First-principles data

Calculations on Ba8As2Se5 [I4/mmm] with HSE06+D3 yield a calculated bandgap energy of 0.00 eV. With HSE06, we obtain for GeOs [P213, #198] a calculated bandgap energy of 0.94 eV. With HSE06, we obtain for Fe8KS32Sc15 [R-3m, #166] a calculated bandgap energy of 0.94 eV. With r²SCAN, we obtain for O11Ta2Te2 [P-1, #2] a calculated bandgap energy of 1.43 eV.